{"formula": "ScCr2AlO6", "sg": "R3", "case": "+1.6% uniaxial strain along [0001], other dimensions held", "xc": "PBEsol+DMFT", "largest lasting moment of a d shell in the paramagnet [μB]": 2.919, "largest instantaneous moment of a d shell [μB]": 3.061}
{"formula": "Hg3Zn5S6Se2", "sg": "P3m1", "xc": "DFT-r2SCAN", "formation energy [eV per atom]": -0.63}
{"formula": "Ag2Rh5", "sg": "I4/mmm", "xc": "DFT-PBEsol", "lowest optical phonon at the zone centre (negative if imaginary) [cm⁻¹]": 70.14}
{"formula": "WV2O6", "sg": "C2", "case": "spins ferromagnetic", "xc": "DFT-PBEsol", "net magnetic moment [μB per atom]": 0.44}
{"formula": "CrTa2Se4", "sg": "#12", "xc": "BEEF-vdW", "net magnetic moment [μB per atom]": 0.47}
{"formula": "CO2", "sg": "R-3c", "xc": "RS-DDH", "computed band gap [eV]": 11.68}
{"formula": "YbPd2", "sg": "Fd-3m", "xc": "r2SCAN-L", "volume [Å³ per atom]": 18.4}
{"formula": "CaSi2", "sg": "#136", "xc": "DFT-r2SCAN", "formation energy [eV per atom]": 0.34, "experiment": "CaSi2 (C12, R-3m): formation enthalpy = -151 kJ/mol (298 K)"}
{"formula": "ZrMo2SnSe8", "sg": "#10", "case": "P = 2 GPa", "xc": "DFT (LDA)", "density of states within about 0.4 eV of the Fermi level [states/eV per atom]": 0.460}
{"formula": "Sc4N2Te3", "sg": "#62", "xc": "DFT-HSE06", "lattice constant a [Å]": 6.821, "lattice constant b [Å]": 11.20, "lattice constant c [Å]": 10.61, "density [g/cm³]": 4.840, "mean distance to the nearest neighbour [Å]": 2.337, "shortest distance from Sc to its first shell of neighbours [Å]": 2.012}
{"formula": "Zn3V2O8", "sg": "#166", "case": "+1% (0001) biaxial strain", "xc": "DFT-HSE06", "volume [Å³ per atom]": 11.3}
{"formula": "CdSr2O3", "sg": "#12", "xc": "DFT-PBEsol", "mean electron effective mass [electron masses]": 0.29}